DFT results

Task: estimate the PBEsol ΔSCF on r2SCAN+rVV10 geometries result for a surface Ti atom (bonded to 5 N, and to C of the adsorbate; 0.1 Å above the adsorbate-free surface's top heavy atom) beside intact adsorbed butanal on bare TiN(100) (coverage 0.86 per nm²) (remark: its lab check passed, but had no case like this).
Answer: Ti 2p3/2 relative binding energy (substrate line set to zero) 0.14 eV

Q: What does r2SCAN ΔSCF on r2SCAN+rVV10 geometries give for a surface Ti atom (bonded to 8 Si, and to N of the adsorbate; 0.1 Å above the adsorbate-free surface's top heavy atom; one of 2 alike) beside reacted SiH2(NHtBu)2 (split into C8H21N2Si (on Si and Ti) and H (on Si)) on bare C54-TiSi2(001) (coverage 0.64 per nm²) (remark: its lab check passed, but had no case like this; the thin slab distorts; the surface is metastable, as it has a lower form; other products may be lower)?
A: The Ti 2p3/2 relative binding energy (substrate line set to zero) is 0.73 eV, the ΔBE_initial(Ti 2p3/2) vs. substrate peak is 1.14 eV and the screening component of the substrate-referenced titanium 2p3/2 binding-energy shift is -0.41 eV.